{"formula": "CaPdAu2", "sg": "R-3m", "xc": "r2SCAN", "C_abs/V of a small sphere in water (400–700 nm) [μm²/μm³]": 23, "C_abs/V of a small sphere in water (700–1350 nm) [μm²/μm³]": 5.6}
{"formula": "TbNb6Sn6", "sg": "P6/mmm", "xc": "r2SCAN", "C_abs/V of a small sphere in water (400–700 nm) [μm²/μm³]": 13, "C_abs/V of a small sphere in water (700–1350 nm) [μm²/μm³]": 4.6}
{"formula": "Hf2AuZn6", "sg": "P-3m1", "xc": "r2SCAN", "C_abs/V of a small sphere in water (400–700 nm) [μm²/μm³]": 18, "C_abs/V of a small sphere in water (700–1350 nm) [μm²/μm³]": 4.8}
{"formula": "Ta6W5Mo", "sg": "Immm", "xc": "r2SCAN", "C_abs/V of a small sphere in water (400–700 nm) [μm²/μm³]": 14, "C_abs/V of a small sphere in water (700–1350 nm) [μm²/μm³]": 4.5}
{"formula": "Y5GaSe4", "sg": "I4/m", "xc": "r2SCAN", "C_abs/V of a small sphere in water (400–700 nm) [μm²/μm³]": 22, "C_abs/V of a small sphere in water (700–1350 nm) [μm²/μm³]": 13}
{"formula": "RhPd4Pt4", "sg": "I4/mmm", "xc": "r2SCAN", "C_abs/V of a small sphere in water (400–700 nm) [μm²/μm³]": 12, "C_abs/V of a small sphere in water (700–1350 nm) [μm²/μm³]": 2.3}
{"formula": "Pd4Au3Pb", "sg": "I4/mmm", "xc": "r2SCAN", "C_abs/V of a small sphere in water (400–700 nm) [μm²/μm³]": 20, "C_abs/V of a small sphere in water (700–1350 nm) [μm²/μm³]": 4.8}
{"formula": "NbW", "sg": "Fd-3m", "xc": "r2SCAN", "C_abs/V of a small sphere in water (400–700 nm) [μm²/μm³]": 12, "C_abs/V of a small sphere in water (700–1350 nm) [μm²/μm³]": 4.5}
{"formula": "Ag3Zn12Ga", "sg": "P4/mmm", "xc": "r2SCAN", "C_abs/V of a small sphere in water (400–700 nm) [μm²/μm³]": 7.4, "C_abs/V of a small sphere in water (700–1350 nm) [μm²/μm³]": 0.93}
{"formula": "Ti8PtAu3", "sg": "P4/mmm", "xc": "r2SCAN", "C_abs/V of a small sphere in water (400–700 nm) [μm²/μm³]": 14, "C_abs/V of a small sphere in water (700–1350 nm) [μm²/μm³]": 4.0}
{"formula": "Sr2Ag12In5", "sg": "R-3m", "xc": "r2SCAN", "C_abs/V of a small sphere in water (400–700 nm) [μm²/μm³]": 22, "C_abs/V of a small sphere in water (700–1350 nm) [μm²/μm³]": 2.5}
{"formula": "PdTl2", "sg": "I4/mcm", "xc": "r2SCAN", "C_abs/V of a small sphere in water (400–700 nm) [μm²/μm³]": 17, "C_abs/V of a small sphere in water (700–1350 nm) [μm²/μm³]": 2.8}
{"formula": "ZrIrZn11", "sg": "C2/m", "xc": "r2SCAN", "C_abs/V of a small sphere in water (400–700 nm) [μm²/μm³]": 14, "C_abs/V of a small sphere in water (700–1350 nm) [μm²/μm³]": 4.6}
{"formula": "Ti2AuN MAX phase", "xc": "r2SCAN", "C_abs/V of a small sphere in water (400–700 nm) [μm²/μm³]": 16, "C_abs/V of a small sphere in water (700–1350 nm) [μm²/μm³]": 4.6}
{"formula": "Y4Ge2N", "sg": "I4/mmm", "xc": "r2SCAN", "C_abs/V of a small sphere in water (400–700 nm) [μm²/μm³]": 16, "C_abs/V of a small sphere in water (700–1350 nm) [μm²/μm³]": 7.6}
{"formula": "ErTc2", "sg": "P63/mmc", "xc": "r2SCAN", "C_abs/V of a small sphere in water (400–700 nm) [μm²/μm³]": 12, "C_abs/V of a small sphere in water (700–1350 nm) [μm²/μm³]": 3.0}
{"formula": "ordered Ta0.5Nb0.5Fe", "sg": "Fm-3m", "xc": "r2SCAN", "C_abs/V of a small sphere in water (400–700 nm) [μm²/μm³]": 11, "C_abs/V of a small sphere in water (700–1350 nm) [μm²/μm³]": 4.4}
{"formula": "Y3AgAl2", "sg": "P4/mmm", "xc": "r2SCAN", "C_abs/V of a small sphere in water (400–700 nm) [μm²/μm³]": 15, "C_abs/V of a small sphere in water (700–1350 nm) [μm²/μm³]": 4.3}
{"formula": "Ba2Cu3As4", "sg": "Ibam", "xc": "r2SCAN", "C_abs/V of a small sphere in water (400–700 nm) [μm²/μm³]": 12, "C_abs/V of a small sphere in water (700–1350 nm) [μm²/μm³]": 5.3}
{"formula": "Ir2CrAl", "sg": "P4/mmm", "xc": "r2SCAN", "C_abs/V of a small sphere in water (400–700 nm) [μm²/μm³]": 8.6, "C_abs/V of a small sphere in water (700–1350 nm) [μm²/μm³]": 4.3}
{"formula": "Y2TaIr4Ga3", "sg": "P-4m2", "xc": "r2SCAN", "C_abs/V of a small sphere in water (400–700 nm) [μm²/μm³]": 14, "C_abs/V of a small sphere in water (700–1350 nm) [μm²/μm³]": 5.3}
{"formula": "Sc3Ir4Al8", "sg": "Fm-3m", "xc": "r2SCAN", "C_abs/V of a small sphere in water (400–700 nm) [μm²/μm³]": 16, "C_abs/V of a small sphere in water (700–1350 nm) [μm²/μm³]": 8.6}
{"formula": "ZrNb2Al4", "sg": "I4/mmm", "xc": "r2SCAN", "C_abs/V of a small sphere in water (400–700 nm) [μm²/μm³]": 14, "C_abs/V of a small sphere in water (700–1350 nm) [μm²/μm³]": 4.9}
{"formula": "Ti3FeRh2", "sg": "Cmmm", "xc": "r2SCAN", "C_abs/V of a small sphere in water (400–700 nm) [μm²/μm³]": 12, "C_abs/V of a small sphere in water (700–1350 nm) [μm²/μm³]": 5.3}